Simulation summary

| Formula | Symmetry | Case | Method | Remark | Result |
|---|---|---|---|---|---|
| InCd2LiSe4 | I-42m | - | GGA-PBEsol | - | direction-averaged hole mass m_h (harmonic mean) 0.303 mₑ; shear modulus (VRH average) 14.08 GPa; aggregate Young's modulus Y (VRH) 37.88 GPa; elastic stiffness c11 50.75 GPa; elastic stiffness c12 34.48 GPa |
| SiGeS4 | C2 | - | r²SCAN | doubtful: two programs disagree under PBEsol | direction-averaged hole mass m_h (harmonic mean) 1.243 mₑ |
| AlGaS2Se | Cmc21 | - | rev-vdW-DF2 | - | direction-averaged hole mass m_h (harmonic mean) 0.725 mₑ; median optical transition energy E_med 5.622 eV |
| CdI2-type nickel dioxide | - | -1.6% [1-100] uniaxial strain | optB88-vdW | doubtful: it relaxed to a cell whose proportions differ from the given one's by over 8% | direction-averaged hole mass m_h (harmonic mean) 3.250 mₑ; strain energy 2.368 meV per atom; uniaxial stress (tension positive) -4.921 GPa |
| Cd2Mg3S3Se2 | Imm2 | -0.8% biaxial strain in the (010) plane | BEEF-vdW | - | direction-averaged hole mass m_h (harmonic mean) 0.527 mₑ |
| orthorhombic tungsten trioxide | Pbcn | under biaxial strain of -3% in the (001) plane | GGA-PBEsol | doubtful | direction-averaged hole mass m_h (harmonic mean) 1.988 mₑ |
| BaRb2SiSe4 | I-42m | - | rSCAN | doubtful | direction-averaged hole mass m_h (harmonic mean) 1.521 mₑ |
| SrAu2SiS4 | I222 | - | TASK | - | direction-averaged hole mass m_h (harmonic mean) 0.659 mₑ |
| Hg2ZnMgSeTe3 | Aem2 | - | GGA-PBEsol | doubtful: the gap is so narrow that the bands may be inverted | direction-averaged hole mass m_h (harmonic mean) 0.383 mₑ |
| Al3Ga3P4N2 | P3m1 | - | HLE17 | - | direction-averaged hole mass m_h (harmonic mean) 0.357 mₑ |
| chalcopyrite-type CuPN2 | - | - | r²SCAN | - | direction-averaged hole mass m_h (harmonic mean) 2.051 mₑ; median optical transition energy E_med 8.432 eV |
| ordered Hf0.25Ti0.75O2 | Immm | +0.8% [100] uniaxial strain | r²SCAN+D3(BJ)-ATM | - | direction-averaged hole mass m_h (harmonic mean) 2.106 mₑ; strain energy 0.865 meV per atom; uniaxial stress (tension positive) 3.171 GPa |
| AuCs2H5 | I4mm | -3% equibiaxial strain in (001), other strain components zero | PBEsol+D4 | - | direction-averaged hole mass m_h (harmonic mean) 1.029 mₑ; strain energy 3.494 meV per atom; average in-plane stress (σ_xx + σ_yy)/2 (tensile > 0) -0.926 GPa |
| Pb2CaS3 | I4/mmm | - | r²SCAN | - | direction-averaged hole mass m_h (harmonic mean) 0.215 mₑ |
| HgYCsSe3 | Cmcm | - | GGA-PBEsol | - | direction-averaged hole mass m_h (harmonic mean) 0.396 mₑ |
| MgAgAs-type PtTiGe | - | under biaxial strain of +2.4% in the (110) plane | WC | - | direction-averaged hole mass m_h (harmonic mean) 0.620 mₑ; strain energy 15.14 meV per atom; average in-plane stress (σ_xx + σ_yy)/2 (tensile > 0) 5.915 GPa |
| KBrCl6 | C2/m | - | LDA | doubtful | direction-averaged hole mass m_h (harmonic mean) 1.191 mₑ |
| ReVMo2S8 | Imm2 | under biaxial strain of -2.4% in the (010) plane | rev-vdW-DF2 | - | direction-averaged hole mass m_h (harmonic mean) 1.098 mₑ; strain energy 18.30 meV per atom; average in-plane stress (σ_xx + σ_yy)/2 (tensile > 0) -7.082 GPa |
| germanium disulfide | I-42d | +2% equibiaxial strain in (100), other strain components zero | LDA | doubtful | direction-averaged hole mass m_h (harmonic mean) 1.184 mₑ |
| carbon diselenide | P4_2/mnm | [110]–[001] shear strain: +0.75% | rev-vdW-DF2 | doubtful | direction-averaged hole mass m_h (harmonic mean) 0.945 mₑ |
| CH6BF4N3 | R3m | external pressure of 1 GPa | HISS | doubtful | direction-averaged hole mass m_h (harmonic mean) 3.445 mₑ |
| TiGeO4 | I-4 | under biaxial strain of -0.75% in the (001) plane | GGA-PBEsol | doubtful | direction-averaged hole mass m_h (harmonic mean) 3.239 mₑ |
| huanzalaite (magnesium tungstate) | - | -1.5% [010] uniaxial strain, lateral dimensions fixed | r²SCAN | doubtful | direction-averaged hole mass m_h (harmonic mean) 3.997 mₑ |
| Al2Mg3S6 | R3 | - | r²SCAN | - | direction-averaged hole mass m_h (harmonic mean) 2.119 mₑ; shear modulus (VRH average) 20.89 GPa; aggregate Young's modulus Y (VRH) 54.06 GPa; elastic stiffness c11 69.00 GPa; elastic stiffness c12 28.51 GPa |